formula, space group, system, functional, remark, result
hexagonal BaAgSn intermetallic, P-6m2, -, r2SCAN meta-GGA, -, E_form -0.54 eV/atom
monoclinic lead mercury telluride Pb5HgTe6, C2/m, -, PET-MAD-S 1.6 (machine-learned potential), -, frequency of the lowest Γ-point optical mode (negative values denote imaginary frequencies) 20.40 cm^-1
tetragonal hafnium niobium oxide HfNbO4, I-4m2, external pressure of 16 GPa, HSE06 hybrid DFT, -, density of states within about 0.2 eV of the Fermi energy 0.455 states/eV per atom
CaIrSn, P4/nmm, "+3% biaxial strain in the (001) plane, other dimensions held", GGA-PBEsol, -, density of states within about 0.2 eV of the Fermi energy 0.551 states/eV per atom; energy difference ΔE with respect to the unstrained lattice 22.66 meV per atom; avg. in-plane stress (+ = tension) 4.934 GPa
tetragonal yttrium palladium zinc germanide YPdZnGe2, I-4m2, keeping the YPdZnSi2 lattice, BLYP, -, density of states within about 0.2 eV of the Fermi energy 0.201 states/eV per atom
tetragonal MoCu6Zn intermetallic, P4/mmm, -, MACE-MPA-0 (machine-learned potential), -, bulk modulus 139 GPa
Li2BeSnTe4, I-4, -, MACE-MPA-0 (machine-learned potential), -, E_form -0.57 eV/atom
ScInS2, P63/mmc, -4.5% biaxial strain in the (0001) plane, PBEsol+D3(BJ)-ATM, -, frequency of the lowest Γ-point optical mode (negative values denote imaginary frequencies) 39.69 cm^-1
tetragonal BiFFr2H5Rb, I4mm, -, LAK, doubtful: it includes the strain energy of another functional's geometry, E_form -0.53 eV/atom
orthorhombic ordered Cd0.5Zn0.5S, Pmn2_1, -, r2SCAN+SOC, -, cell volume per atom 22.3 A^3/atom
cubic tantalum silicide TaSi, P2_13, -, HSE06 hybrid DFT, -, density of states within about 0.2 eV of the Fermi energy 0.259 states/eV per atom
rhombohedral CsIBr2 (cesium dibromoiodate(I)), R-3m, -, GGA-PBEsol, -, frequency of the lowest Γ-point optical mode (negative values denote imaginary frequencies) 35.33 cm^-1; mean clamped-ion dielectric constant 3.967; directionally averaged long-wavelength refractive index 1.992; ne − no 0.612
orthorhombic hafnium selenide HfSe5, Cmcm, -, r2SCAN+D3(BJ), -, theoretical band gap Eg 0.00 eV
trigonal hafnium zirconium titanium telluride HfZrTiTe6, P3m1, -, rVV10, -, bulk modulus 31 GPa
monoclinic Cd3S3TeZn, Pm, -0.5% isotropic strain within the (010) plane, r2SCAN meta-GGA, without LO-TO splitting, highest-frequency Γ mode without LO–TO splitting 300 cm^-1
rhombohedral calcium nickel oxide CaNi4O8, R-3m, -0.5% [0001] uniaxial strain, r2SCAN meta-GGA, -, maximum local spin moment 1.686 μB; energy difference ΔE with respect to the unstrained lattice 0.116 meV per atom; uniaxial stress (tension positive) -0.614 GPa
8H-zinc monosulfide, -, -, GGA-PBEsol, -, frequency of the lowest Γ-point optical mode (negative values denote imaginary frequencies) 33.23 cm^-1
cubic magnesium zirconium nitride MgZr3N, Pm-3m, -, r2SCAN+SOC, -, density of states within about 0.2 eV of the Fermi energy 0.451 states/eV per atom
rhombohedral radium calcium selenide RaCaSe2, R-3m, -, r2SCAN+SOC, -, harmonic mean of the directional hole effective masses 0.442 mₑ
tetragonal Zr2RuIn intermetallic, P4/mmm, external pressure of 4 GPa, PET-OMAD-S (machine-learned potential), -, cell volume per atom 18.8 A^3/atom
rhombohedral vanadium lead oxide VPbO2, R-3m, +1% [11-20] uniaxial strain, optB88-vdW, -, net magnetic moment μ 0.45 μB/atom
Pd2Au2Zn, I4/mmm, -, optB88-vdW, -, cell volume per atom 16.0 A^3/atom
tetragonal Au2GeTe4Zn, I-4, -, HISS+SOC, doubtful: the gap is so narrow that the bands may be inverted, effective mass of electrons 0.03 mₑ
AgCd2GaSe4, I-42m, -, GGA-PBEsol, without LO-TO splitting, highest-frequency Γ mode without LO–TO splitting 234 cm^-1